Calculated properties

* C12H24N2S2 (No. 2), at a pressure of 4.5 GPa: r2SCAN+D3(BJ) maximum distance from S to its first-shell neighbors 1.663 angstrom, volume strain εV -18.30 %